Simulation summary

Within r²SCAN-D4//ωB97X-D3(BJ), the gas-phase dissociative electron attachment e⁻ + SiF2(NHtBu) → SiF(NHtBu) + F⁻ (remark: not checked against measurements) is found to have a thermochemical onset at 0 K of 1.50 eV.